First-principles data

BiNbO4 (I41/a), (001) surface, 8.4 Å film; r2SCAN+rVV10; electron affinity: 4.17 eV
Ag4BaAs2 (P4_2/mnm), (001)-oriented surface, film 10.7 angstroms in thickness; HSE06; calculated band gap: 0.00 eV
TaInO4 (C2/m); HSE06; onset of strong absorption (10 per μm): 6.050 eV; reflectance at 589 nm: 10.23 %; refractive index at 589 nm: 1.941; extinction coefficient at 589 nm: 0.000; refractive index at 193 nm: 2.937; extinction coefficient at 193 nm: 0.805
MgNiIn (Pnma), (100) surface, 17.0 Å film; r²SCAN; density of states within about 0.2 eV of the Fermi level: 0.536 states/eV per atom
Pd2NbZr3, (110) thin film, ≈10-Å-thick layer, film plane {110} in the underlying cubic frame, outermost Pd exchanged for Pt; r²SCAN; calculated band gap: 0.00 eV
Ga4Co3 (R-3m), (0001)-oriented surface, film 12.8 angstroms in thickness; r2SCAN+rVV10; density of states within about 0.2 eV of the Fermi level: 0.645 states/eV per atom
Hf3Pt2PdZnIn2 (Amm2), (010) surface, 6.4 Å film; vdW-DF-cx (remark: doubtful: it includes the strain energy of another functional's geometry); surface energy: 2.03 J/m²
RuMgBa2O6 (Fm-3m), Mo_Ru, sublattice concentration 1/4; r2SCAN+rVV10 (remark: not the ground state); density of states within about 0.4 eV of the Fermi level: 0.263 states/eV per atom; spin polarisation near the Fermi level: 96.48 %; net spin moment of the cell: 6 μB; largest spin moment on one atom: 1.181 μB
GaAlPd2Mg6 (Pmm2); PET-MAD-S 1.6 (machine-learned potential); elastic Debye temperature: 335.5 K
MnWTa2 (Pmma), (001)-oriented surface, film 8.8 angstroms in thickness; HSE06; density of states within about 0.2 eV of the Fermi level: 0.522 states/eV per atom
Cu6Pt5Pd2NiCo2 (P1); HSE06; net magnetic moment: 0.40 μB per atom
PdMoTi2 (Fm-3m), neutral v_Pd, 32-atom simulation cell; optB86b-vdW; density of states within about 0.4 eV of the Fermi level: 0.666 states/eV per atom